Calculated properties

Sc5Ag4In (space group P4/mmm), (110) surface, film thickness 4.8 Å | LDA | work function: 3.91 eV
Mg5Sn2 (space group Ibam), (010) surface, film thickness 14.1 Å | r²SCAN | work function: 3.74 eV
ScAgAs2, (101) film, about 11 Å thick (on the ordered crystal's own axes), with Pd for the outermost Ag | LDA | work function: 4.04 eV
Ba3Pd2Ga2 (space group Immm), (100) surface, film thickness 4.3 Å | HSE06 | work function: 2.70 eV